Calculated properties

Formula  Space group  Case  Theory  Remark  Result
all-amorphous HfO2-on-InGa3Zn2O8 stack  -  O atom (bonded to 2 Ga at 1.96 to 1.99 Å, 1 In at 2.07 Å and 1 Zn at 2.15 Å; 4.0 Å from the defect's centre; 2.6 Å into the amorphous InGa3Zn2O8 from the interface) at an O vacancy with 2 N in place of 2 O beside it (charge 0; 0.2 Å into the amorphous InGa3Zn2O8 from the interface) in a stack  PBEsol ΔSCF on HSE06 geometries  atoms' shifts narrowly missed their lab check; one small model of the interface; includes a wider rearrangement of the stack; atoms move off their sites  core-level O 1s binding-energy shift (relative to the same atom without the defect) 0.71 eV; initial-state part of the O 1s shift (relative to the same atom without the defect) 0.90 eV; final-state (screening) part of the O 1s shift (relative to the same atom without the defect) -0.19 eV
amorphous In-Ga-Zn oxide (In:Ga:Zn = 2:1:1)  -  Ga atom (bonded to 4 O at 1.81 to 1.95 Å) (the higher in coupling of 2 such), defect-free, quenched sample 8  r²SCAN  such values missed their lab check; a learned potential made the glass  quadrupole coupling C_Q of ⁷¹Ga 22.8 MHz; field-gradient asymmetry η 0.72
wurtzite AlN  P63mc  Ca on Al's site next to Li on Al's site, charge -2, spin 1/2, about Cs symmetry, nucleus: N with 4 Al at 1.86 to 1.92 Å, 2.81 Å from the atom with the most spin, mean of 2 alike  r2SCAN on HSE06 geometries  in a test radical the isotropic part was over 25% off the all-electron value  isotropic ¹⁴N hyperfine coupling a 3.52 MHz; axial ¹⁴N hyperfine coupling b (A∥ = a + 2b) 2.03 MHz
SiIOH_ads → SiOH_ads + I_ads on silicon-terminated Mo5Si3(110)  -  -  r2SCAN+rVV10//rev-vdW-DF2  the same calculation in rev-vdW-DF2 missed its lab check  activation barrier from the adsorbed reactant 0.33 eV
one Hf atom on free-standing monolayer 1H-MoSe2 with O in place of one Se of the upper face  -  -  r2SCAN+rVV10  not checked against measurements; the highest hop lies on one face, not in the crossing; leaving the opening costs more; at its deepest site the atom has taken the place of one Mo, which it pushed off; a lower state that displaces an atom of the sheet isn't counted  barrier to pass through the sheet from its deepest site 2.04 eV
the reaction HI* → H* + I* on Rh(111) precovered with 1.9 acac per nm²  -  1.57 nm² cell, acac: acetylacetonate  optB88-vdW//rev-vdW-DF2  the same calculation in rev-vdW-DF2 missed its lab check on clean surfaces' barriers; the saddle is mainly another motion than the bond's breaking  activation barrier from the adsorbed reactant 0.05 eV; reverse activation barrier from the separately adsorbed products 1.96 eV
baddeleyite-type hafnium(IV) oxide  -  hafnium-site strontium next to hafnium-site tungsten, charge +1, spin 1/2, about C1 symmetry, nucleus: W with 7 O at 1.80 to 2.24 Å, part of the defect, 3.87 Å from the atom with the most spin  HSE06  transition-metal guests' couplings missed their lab check; this charge is never the stable one; the PAW potential made test molecules' isotropic parts too large; the isotropic part lacks core polarization; in a test radical the isotropic part was over 25% off the all-electron value  isotropic ¹⁸³W hyperfine coupling a -0.06 MHz
Br-doped InGaZnO4 (R3m, 1.56% of O sites, 7.7×10²⁰ cm⁻³)  -  crystal with Ga and Zn in separate layers, periodic array of neutral dopants, site beside 1 Ga and 3 Zn, at the undoped r2SCAN lattice, no spin-orbit coupling  TASK on r2SCAN geometries  not checked against measurements  number of free electrons per dopant 1
ferroelectric Pca2_1 HfO2(111) film sandwiched between Ru(0001) electrodes under short-circuit conditions  -  6 cation planes thick, hcp Ru strained to fit the film, abrupt single-domain model, polarization counted from cubic fluorite, with 1/2 O removed for each outermost cation at its top interface, at the bottom electrode  PBEsol on r2SCAN+rVV10 geometries  the same calculation in r2SCAN+rVV10 missed its lab check; includes any change in the interface's bonding  change in the electron barrier on polarization switching (pointing away from the electrode minus toward it) -0.28 eV
Al (aluminium)  #225  Cu_Al-N_i pair, 108-site supercell, 3.38 Å apart, sharing 2 host neighbours, N beside 4 Al  PBEsol on rescaled r2SCAN geometries  not checked against measurements; may not be converged with the k-mesh  binding energy (positive if they attract) 0.012 eV
the gas-phase dissociative ionization e⁻ + Si(NMe2)4 → Si(NMe2)3 + NMe2⁺ (rearranged) + 2 e⁻  -  -  B2GP-PLYP-D3(BJ)//ωB97X-D3(BJ)  not checked against measurements  thermochemical threshold energy at 0 K 9.93 eV
Ti2AlN  #194  vacancy-mediated migration of magnesium, on Al's site, paired with a vacancy of Al  PBEsol on r2SCAN geometries  not checked against measurements; activation energies built on it missed their lab check  migration barrier (within the (001) plane) 0.78 eV; top of the highest hop in which the guest moves (above the lowest guest-vacancy pair) 0.72 eV
gaseous In(NCO)2  -  name: bis(isocyanato)indium  G0W0@ωB97X-D3(BJ)//ωB97X-D3(BJ)  not checked against measurements  binding energy of occupied level 7 (counted from the highest, with levels of like energy grouped) 16.0 eV; binding energy of occupied level 8 (counted from the highest, with levels of like energy grouped) 16.9 eV; binding energy of occupied level 9 (counted from the highest, with levels of like energy grouped) 17.4 eV; binding energy of occupied level 10 (counted from the highest, with levels of like energy grouped) 17.8 eV; binding energy of occupied level 11 (counted from the highest, with levels of like energy grouped) 25.9 eV; binding energy of occupied level 12 (counted from the highest, with levels of like energy grouped) 28.5 eV
IrSi (iridium monosilicide)  #62  interstitial argon (Ar_{i}) diffusion, on the way Ar takes a site of Si and pushes that atom out, at the highest saddle for diffusion in three dimensions, Ar next to 5 Ir and 4 Si, host Si/Ir displaced off the lattice sites  r²SCAN  -  vibrational energy ħω of Ar in the fixed host (lowest of three modes) 23 meV; vibrational energy ħω of Ar in the fixed host (middle of three modes) 26 meV; vibrational energy ħω of Ar in the fixed host (highest of three modes) 40 meV
Ni2Al3  #164  V_Al–Cl complex, the lowest of the inequivalent Al sites, Cl next to 3 Al and 1 Ni, host Ni displaced off the lattice sites, including the vacancy's formation, Cl taken from Cl2 gas, removed Al referred to the pure element  r2SCAN+rVV10 on rescaled r2SCAN geometries  not checked against measurements  solution energy (without zero-point energy) 2.51 eV; solution energy (with zero-point energy from r2SCAN) 2.53 eV
lithium and phosphorus co-doped AlN, hexagonal BN-like polymorph with planarity enforced, 8.33% and 8.33% of cation sites respectively  -  stress-free, one quasi-random Al40Li4P4N48 cell  r²SCAN  not checked against measurements  lattice constant a 3.289 Å; lattice constant c 4.115 Å